DFT results

amorphous indium gallium zinc oxide with an atomic ratio of In:Ga:Zn = 1:3:6, O atom (neighbours Ga at 1.84 Å (which has 4 O), Ga at 1.88 Å (4 O), Zn at 1.98 Å (4 O); 3.63 Å from the defect) at an O vacancy (charge 0; the missing O was bonded to 2 Ga and 1 Zn; nearest metals Ga at 1.3 Å, Ga at 1.3 Å, Zn at 3.0 Å, Zn at 3.0 Å and Zn at 3.5 Å) by DFT (r2SCAN) (remark: such values missed their lab check; a learned potential made the glass; includes a lasting rearrangement of the glass) -> C_Q (e²qQ/h) of ¹⁷O 5.70 MHz, quadrupolar asymmetry 0.65
a-InGaZnO4 model prepared by cooling at 270 K/ps, O atom (bonded to 2 In and 1 Ga; 2.98 Å from the defect) at an O vacancy holding two H (charge 0; as two H on metals; the missing O was bonded to 2 In and 1 Ga; nearest metals Ga at 1.8 Å, In at 2.3 Å, Zn at 2.8 Å, In at 2.9 Å and Zn at 3.5 Å) by HSE06 on r2SCAN geometries (remark: such values missed their lab check; a learned potential made the glass; includes a lasting rearrangement of the glass) -> C_Q (e²qQ/h) of ¹⁷O 5.64 MHz
amorphous indium gallium zinc oxide with an atomic ratio of In:Ga:Zn = 4:1:1, O atom (bonded to 2 In and 2 Zn; 2.55 Å from the defect) at an O vacancy (charge +2; the missing O was bonded to 2 In, 1 Ga and 1 Zn; nearest metals Ga at 2.3 Å, In at 2.3 Å, In at 2.5 Å, Zn at 2.7 Å and In at 3.6 Å) by HSE06 on r2SCAN geometries (remark: such values missed their lab check; a learned potential made the glass; includes a lasting rearrangement of the glass) -> C_Q (e²qQ/h) of ¹⁷O 2.18 MHz
amorphous indium gallium zinc oxide with an atomic ratio of In:Ga:Zn = 4:2:3, O atom (bonded to 4 In; 2.84 Å from the defect) at an O vacancy (charge 0; the missing O was bonded to 3 In; nearest metals In at 1.5 Å, In at 2.1 Å, In at 2.5 Å, Zn at 2.8 Å and Zn at 3.3 Å) by LAK on r2SCAN geometries (remark: such values missed their lab check; a learned potential made the glass) -> C_Q (e²qQ/h) of ¹⁷O -2.81 MHz
amorphous In-Ga-Zn oxide (In:Ga:Zn = 1:1:4), O atom (bonded to 1 In, 1 Ga and 1 Zn; 2.91 Å from the defect) at interstitial H (charge -1; as H on metal; nearest metals Ga at 1.5 Å, Ga at 2.3 Å, Zn at 2.5 Å, Zn at 3.0 Å and Ga at 3.1 Å) by HSE06 on r2SCAN geometries (remark: such values missed their lab check; a learned potential made the glass; usually not the lowest form at this charge) -> C_Q (e²qQ/h) of ¹⁷O 6.04 MHz
indium zinc oxide (amorphous, 1 In per 3 Zn), O atom (bonded to 4 Zn; 3.26 Å from the defect) (the higher in coupling of 2 such) at an O vacancy holding one H (charge -1; as H on metal; the missing O was bonded to 1 In and 3 Zn; nearest metals Zn at 1.5 Å, Zn at 2.0 Å, Zn at 2.1 Å, In at 2.1 Å and In at 3.5 Å) by DFT (r2SCAN) (remark: such values missed their lab check; a learned potential made the glass; it may ionize in a larger cell; metals trap two of the electrons, and in HSE06 such forms are almost never as stable as charge +1) -> C_Q (e²qQ/h) of ¹⁷O 1.76 MHz, quadrupolar asymmetry 0.40
amorphous In-Ga-Zn oxide (In:Ga:Zn = 2:1:2), O atom (bonded to 1 In and 3 Zn; 3.33 Å from the defect) at an O vacancy holding two H (charge +2; as one H on metal and a hydroxyl; the missing O was bonded to 2 In and 2 Zn; nearest metals In at 2.2 Å, In at 2.6 Å, Zn at 2.7 Å, Zn at 3.0 Å and In at 3.8 Å) by LAK on r2SCAN geometries (remark: such values missed their lab check; a learned potential made the glass; the structure isn't a minimum in HSE06) -> C_Q (e²qQ/h) of ¹⁷O -2.81 MHz
amorphous In-Ga-Zn oxide (In:Ga:Zn = 3:1:1), O atom (bonded to 3 In; 3.81 Å from the defect) at an O vacancy (charge +2; the missing O was bonded to 4 In; nearest metals In at 2.3 Å, In at 2.4 Å, In at 2.5 Å, In at 2.6 Å and In at 3.6 Å) by DFT (r2SCAN) (remark: such values missed their lab check; a learned potential made the glass) -> C_Q (e²qQ/h) of ¹⁷O -4.43 MHz, quadrupolar asymmetry 0.66